Simulation summary

amorphous InGaZnO4 (cooled at 270 K/ps), O atom (bonded to 2 In, 1 Ga and 1 Zn at 1.91 to 2.30 Å), defect-free, quenched sample 1; DFT (r2SCAN) (remark: such values missed their lab check; a learned potential made the glass); ¹⁷O QCC (C_Q) -2.56 MHz; asymmetry ηQ of the quadrupole coupling tensor 0.28